DFT results

Calculations on a vacancy of Se next to a vacancy of Se in zinc-blende ZnSe (space group F-43m) (charge +2, atom: Se with 4 Zn at 2.38 to 2.53 Å, 4.0 Å from the defect) with HSE06 ΔSCF on r2SCAN geometries (remark: such values missed their lab check, which had only other elements) yield a Se 3d XPS chemical shift relative to the defect-free host of 0.93 eV.